Computed values

| Compound | Symmetry | System | Method | Remark | Result |
|---|---|---|---|---|---|
| Y2NiIn2Sn4 | Cmmm | (130) surface, no spin | DFT-r2SCAN | - | work function 4.2 eV |
| tetragonal Cs₃Sn₂I₇ | I4/mmm, no. 139 | - | G0W0 from r2SCAN (with r2SCAN's spin-orbit coupling added) | - | theoretical least direct gap by G0W0 with spin-orbit coupling 1.27 eV; theoretical excess of the least direct gap over the band gap by G0W0 with spin-orbit coupling 0.00 eV |
| monoclinic Sr₂LaSbO₆ | P2₁/c, no. 14 | - | G0W0 from r2SCAN | - | theoretical excess of the least direct gap over the band gap by G0W0, before the exciton 0.18 eV |
| orthorhombic La₄Ni₃Ir(001) surface | Pmm2, no. 25 | spin-restricted | DFT-r2SCAN | - | surface energy 0.6 J/m² |
| rhombohedral Y₃ScO₆ | R3̄, no. 148 | - | Boltzmann equation in r2SCAN | - | share of the lattice thermal conductivity that is tunnelling between modes at 600 K by the Boltzmann equation in r2SCAN 11.58 %; ratio of the best direction's lattice thermal conductivity to the worst's at 600 K by the Boltzmann equation in r2SCAN 1.11; lattice thermal conductivity in its worst direction at 600 K by the Boltzmann equation in r2SCAN 5.55 W/(m K); mean width of the phonons, as a share of their frequency, at 600 K by the Boltzmann equation in r2SCAN 3.22 %; mean lattice thermal conductivity in r2SCAN at 600 K 5.96 W/(m K) |
| cubic Ti₄ON₃ | Pm3̄m, no. 221 | - | DFT-r2SCAN | - | spread of the superconducting gap over the Fermi surface in r2SCAN, with any correction for spin-orbit coupling 46 %; London penetration depth without defects in r2SCAN, with any correction for spin-orbit coupling 38 nm; coherence length without defects in r2SCAN, with any correction for spin-orbit coupling 16 nm; product of λ and the phonons' mean square energy in r2SCAN, with any correction for spin-orbit coupling 1257 meV²; logarithmic mean energy of the phonons that couple 24.9 meV |
| tetragonal La₂Sb | I4/mmm, no. 139 | - | r2SCAN+rVV10 | - | width of the hyperbolic range of photon energy 0.00 eV; chroma C* 4; lightness L* 71; redness a* 0.00; yellowness b* 4; least plasma energy over polarisations 1.71 eV |
| monoclinic Ca₂V₃O₈ | C2/m, no. 12 | - | r2SCAN+DMFT at 600 K with no U on the anions, paramagnetic, at long wavelengths | - | long-wave refractive index by DMFT 2.519 |
| K2Pb2O3 | I213 | - | DD-r2SCANH with spin-orbit coupling | - | excess of the least direct gap over the band gap by DD-r2SCANH 0.02 eV |
| tetragonal Nb₃Al₂ | P4/mbm, no. 127 | - | r2SCAN+rVV10 | - | net magnetic moment 0.0 μB per atom |
| Lu2CoGa8 | P4/mmm | (001) surface, no spin | DFT-r2SCAN | - | surface energy 1.1 J/m² |
| V2BC | Cmcm | - | r2SCAN with the coupling to phonons | - | Sommerfeld coefficient γ in r2SCAN 7.28 mJ/(mol K²) |
| monoclinic Sr₃Ge₂O₇(100) surface | P2₁/c, no. 14 | - | r2SCAN+rVV10 | perhaps lowered by a distortion | surface energy 0.9 J/m² |
| tetragonal Co₅Al₄Si | P4/mmm, no. 123 | - | DFT-r2SCAN | the magnetic order is undecided | net magnetic moment 0.2 μB per atom |
| trigonal Na₂Sn₄O₉ | P3̄c1, no. 165 | - | r2SCAN+rVV10 | - | bulk modulus 137 GPa |
| tetragonal Hf₄NbC₄ | I4/m, no. 87 | - | DFT-r2SCAN | - | formation energy -0.9 eV per atom |
| cubic Ti₇NbN₈ | Fm3̄m, no. 225 | - | r2SCAN+rVV10 | - | frequency of ⁹³Nb's highest NQR line 0 MHz |
| tetragonal NdTeF | P4/nmm, no. 129 | - | r2SCAN+rVV10 | - | mean energy of the longitudinal polar phonons 30 meV; static permittivity behind the polarons 17.2 |
| orthorhombic Sc₂TiO₅ | Cmcm, no. 63 | temperature: 300 | Boltzmann equation in r2SCAN+U+rVV10 | - | mean lattice thermal conductivity in r2SCAN+U with dispersion forces at 300 K 10.8 W/(m K); lattice thermal conductivity in its worst direction at 300 K by the Boltzmann equation in r2SCAN+U 9.21 W/(m K); ratio of the best direction's lattice thermal conductivity to the worst's at 300 K by the Boltzmann equation in r2SCAN+U 1.31; mean width of the phonons, as a share of their frequency, at 300 K by the Boltzmann equation in r2SCAN+U 2.24 %; share of the lattice thermal conductivity that is tunnelling between modes at 300 K by the Boltzmann equation in r2SCAN+U 6.18 % |
| cubic PdSnSe | P2₁3, no. 198 | - | DFT-r2SCAN | - | formation energy -0.5 eV per atom |
| Ti4N5 | I4/m | - | DFT-r2SCAN | - | shear modulus 169 GPa; Young's modulus 409 GPa |
| orthorhombic Y₂TeS₂ | Immm, no. 71 | - | DFT-HSE06 | - | theoretical band gap 2.6 eV |
| monoclinic Ti₃Nb₂Mo(201̄) surface | C2/m, no. 12 | - | DFT-r2SCAN | - | surface energy 2.2 J/m² |
| La4Zn2O | I4/mmm | - | DFT-r2SCAN | - | volume 27 Å³ per atom |